HSE06 hybrid DFT gives Ba8RuNb7O28 (P1) a theoretical minimum direct band gap of 2.57 eV.
r2SCAN meta-GGA gives GdCu2 (P6/mmm, hexagonal) a theoretical VBM–CBM gap of 0.00 eV.
r2SCAN meta-GGA gives AgAl7W12O48 (P1, triclinic) a ρ_calc of 5.18 g/cm3, an E_compound − E_competing phases of 41 meV/atom and a cohesive energy of 6.27 eV atom⁻¹.
r2SCAN meta-GGA gives a (11-20)-oriented ordered Ga0.5Al0.5N surface (P3m1, trigonal) a surface energy σ of 2.21 J/m².
r2SCAN meta-GGA gives L12 ScGa3 (Pm-3m, cubic) a ρ_calc of 6.25 g/cm3, a cohesive energy of 3.65 eV atom⁻¹ and a N(EF) of 0.432 per eV per atom.
r2SCAN meta-GGA predicts that Ti3P (P42/n, tetragonal) has a shear modulus of 87 GPa and a Young's modulus of 220 GPa.
r2SCAN meta-GGA predicts that Nb3SiC (Cmcm, orthorhombic) has a theoretical VBM–CBM gap of 0.00 eV.
r2SCAN+rVV10 predicts that the neutral Te vacancy in AgBi4Te7 (P-3m1, trigonal) has a change in net magnetic moment per vacancy of 0.00 Bohr magnetons.